Computed values

BaSn2Sb2 [R-3m] by r2SCAN+rVV10 => interband imaginary permittivity ε″ at 0.5 eV 2.1, interband imaginary permittivity ε″ at 0.75 eV 2.3, interband imaginary permittivity ε″ at 1 eV 3.4, interband imaginary permittivity ε″ at 1.25 eV 5.2, interband imaginary permittivity ε″ at 1.5 eV 5.9, interband imaginary permittivity ε″ at 2 eV 13
Nb3CoAl3Ge2 [P-62m] by DFT (r2SCAN) => interband imaginary permittivity ε″ at 3 eV 15, interband imaginary permittivity ε″ at 5 eV 14
BaPd4B [P6/mmm] by DFT (r2SCAN) => interband imaginary permittivity ε″ at 3 eV 12, interband imaginary permittivity ε″ at 5 eV 5.4
TiTeS [P3m1] by r2SCAN+rVV10 => interband imaginary permittivity ε″ at 3 eV 7.2, interband imaginary permittivity ε″ at 5 eV 6.1
CaNiCu2 [R-3m] by DFT (r2SCAN) => interband imaginary permittivity ε″ at 0.5 eV 22, interband imaginary permittivity ε″ at 0.75 eV 12, interband imaginary permittivity ε″ at 1 eV 13, interband imaginary permittivity ε″ at 1.25 eV 16, interband imaginary permittivity ε″ at 1.5 eV 16, interband imaginary permittivity ε″ at 2 eV 14
La2Pt4Ga3Bi [P-4m2] by DFT (r2SCAN) => interband imaginary permittivity ε″ at 3 eV 8.3, interband imaginary permittivity ε″ at 5 eV 8.8
HfCo2SiB [I4mm] by DFT (r2SCAN) => interband imaginary permittivity ε″ at 3 eV 11, interband imaginary permittivity ε″ at 5 eV 9.4
Hf5NbRu6 [Immm] by DFT (r2SCAN) => interband imaginary permittivity ε″ at 0.5 eV 50, interband imaginary permittivity ε″ at 0.75 eV 36, interband imaginary permittivity ε″ at 1 eV 28, interband imaginary permittivity ε″ at 1.25 eV 24, interband imaginary permittivity ε″ at 1.5 eV 20, interband imaginary permittivity ε″ at 2 eV 24
Sc2MgPd5 [Pbam] by DFT (r2SCAN) => interband imaginary permittivity ε″ at 0.5 eV 40, interband imaginary permittivity ε″ at 0.75 eV 36, interband imaginary permittivity ε″ at 1 eV 41, interband imaginary permittivity ε″ at 1.25 eV 36, interband imaginary permittivity ε″ at 1.5 eV 31, interband imaginary permittivity ε″ at 2 eV 30
AuIn3Sn2S8 [R3m] by DFT (r2SCAN) => interband imaginary permittivity ε″ at 3 eV 5.5, interband imaginary permittivity ε″ at 5 eV 9.5
CaMgCuGa [C2/m] by DFT (r2SCAN) => interband imaginary permittivity ε″ at 0.5 eV 46, interband imaginary permittivity ε″ at 0.75 eV 39, interband imaginary permittivity ε″ at 1 eV 36, interband imaginary permittivity ε″ at 1.25 eV 37, interband imaginary permittivity ε″ at 1.5 eV 32, interband imaginary permittivity ε″ at 2 eV 16
YAu2Zn2Ga2 [R-3m] by DFT (r2SCAN) => interband imaginary permittivity ε″ at 0.5 eV 56, interband imaginary permittivity ε″ at 0.75 eV 62, interband imaginary permittivity ε″ at 1 eV 39, interband imaginary permittivity ε″ at 1.25 eV 27, interband imaginary permittivity ε″ at 1.5 eV 20, interband imaginary permittivity ε″ at 2 eV 13
IrSnBi [F-43m] by DFT (r2SCAN) => interband imaginary permittivity ε″ at 0.5 eV 50, interband imaginary permittivity ε″ at 0.75 eV 17, interband imaginary permittivity ε″ at 1 eV 17, interband imaginary permittivity ε″ at 1.25 eV 20, interband imaginary permittivity ε″ at 1.5 eV 25, interband imaginary permittivity ε″ at 2 eV 19
Ti2Mo [I4/mmm] by DFT (r2SCAN) => interband imaginary permittivity ε″ at 3 eV 19, interband imaginary permittivity ε″ at 5 eV 11
TaV2Rh [P4_2/mmc] by DFT (r2SCAN) => interband imaginary permittivity ε″ at 0.5 eV 115, interband imaginary permittivity ε″ at 0.75 eV 82, interband imaginary permittivity ε″ at 1 eV 53, interband imaginary permittivity ε″ at 1.25 eV 55, interband imaginary permittivity ε″ at 1.5 eV 59, interband imaginary permittivity ε″ at 2 eV 42
Y2NiZn7 [P-4m2] by DFT (r2SCAN) => interband imaginary permittivity ε″ at 3 eV 6.9, interband imaginary permittivity ε″ at 5 eV 7.5
MnFeZn6 [P4/mmm] by DFT (r2SCAN) => interband imaginary permittivity ε″ at 3 eV 12, interband imaginary permittivity ε″ at 5 eV 10
Hf3C2N [P-3m1] by DFT (r2SCAN) => interband imaginary permittivity ε″ at 0.5 eV 0.57, interband imaginary permittivity ε″ at 0.75 eV 18, interband imaginary permittivity ε″ at 1 eV 16, interband imaginary permittivity ε″ at 1.25 eV 7.1, interband imaginary permittivity ε″ at 1.5 eV 6.2, interband imaginary permittivity ε″ at 2 eV 5.0
Ba6In2N [Fm-3m] by DFT (r2SCAN) => interband imaginary permittivity ε″ at 3 eV 6.6, interband imaginary permittivity ε″ at 5 eV 2.5
La2Rh2Sb [Immm] by DFT (r2SCAN) => interband imaginary permittivity ε″ at 0.5 eV 35, interband imaginary permittivity ε″ at 0.75 eV 14, interband imaginary permittivity ε″ at 1 eV 18, interband imaginary permittivity ε″ at 1.25 eV 21, interband imaginary permittivity ε″ at 1.5 eV 17, interband imaginary permittivity ε″ at 2 eV 18
YPtAu2 [Cmcm] by DFT (r2SCAN) => interband imaginary permittivity ε″ at 0.5 eV 62, interband imaginary permittivity ε″ at 0.75 eV 35, interband imaginary permittivity ε″ at 1 eV 27, interband imaginary permittivity ε″ at 1.25 eV 30, interband imaginary permittivity ε″ at 1.5 eV 24, interband imaginary permittivity ε″ at 2 eV 18
AgPu2S4 [Fd-3m] by r2SCAN+rVV10 => interband imaginary permittivity ε″ at 3 eV 3.5, interband imaginary permittivity ε″ at 5 eV 5.5
Ta2PdPt [Cmmm] by DFT (r2SCAN) => interband imaginary permittivity ε″ at 3 eV 12, interband imaginary permittivity ε″ at 5 eV 12
Sc3NiPd2Al3 [P-62m] by DFT (r2SCAN) => interband imaginary permittivity ε″ at 0.5 eV 40, interband imaginary permittivity ε″ at 0.75 eV 30, interband imaginary permittivity ε″ at 1 eV 29, interband imaginary permittivity ε″ at 1.25 eV 25, interband imaginary permittivity ε″ at 1.5 eV 18, interband imaginary permittivity ε″ at 2 eV 18
Lu3Pd5 [Cmcm] by DFT (r2SCAN) => interband imaginary permittivity ε″ at 0.5 eV 65, interband imaginary permittivity ε″ at 0.75 eV 36, interband imaginary permittivity ε″ at 1 eV 31, interband imaginary permittivity ε″ at 1.25 eV 28, interband imaginary permittivity ε″ at 1.5 eV 21, interband imaginary permittivity ε″ at 2 eV 15
NbW2 [Fmmm] by DFT (r2SCAN) => interband imaginary permittivity ε″ at 3 eV 20, interband imaginary permittivity ε″ at 5 eV 23
Ti4TaNi5Sn5 [R3m] by DFT (r2SCAN) => interband imaginary permittivity ε″ at 0.5 eV 2.2, interband imaginary permittivity ε″ at 0.75 eV 2.0, interband imaginary permittivity ε″ at 1 eV 0.95, interband imaginary permittivity ε″ at 1.25 eV 3.3, interband imaginary permittivity ε″ at 1.5 eV 15, interband imaginary permittivity ε″ at 2 eV 27
VNiZn2 [P4mm] by DFT (r2SCAN) => interband imaginary permittivity ε″ at 0.5 eV 63, interband imaginary permittivity ε″ at 0.75 eV 57, interband imaginary permittivity ε″ at 1 eV 55, interband imaginary permittivity ε″ at 1.25 eV 32, interband imaginary permittivity ε″ at 1.5 eV 27, interband imaginary permittivity ε″ at 2 eV 24
Ti4C2O [C2/m] by DFT (r2SCAN) => interband imaginary permittivity ε″ at 3 eV 12, interband imaginary permittivity ε″ at 5 eV 10
Sc2Pd [Pnma] by DFT (r2SCAN) => interband imaginary permittivity ε″ at 0.5 eV 64, interband imaginary permittivity ε″ at 0.75 eV 36, interband imaginary permittivity ε″ at 1 eV 23, interband imaginary permittivity ε″ at 1.25 eV 23, interband imaginary permittivity ε″ at 1.5 eV 23, interband imaginary permittivity ε″ at 2 eV 15
Sc5Mg2Ni2Cu [P4/mbm] by DFT (r2SCAN) => interband imaginary permittivity ε″ at 3 eV 9.5, interband imaginary permittivity ε″ at 5 eV 6.7
ZrCoP [Pnma] by DFT (r2SCAN) => interband imaginary permittivity ε″ at 3 eV 17, interband imaginary permittivity ε″ at 5 eV 10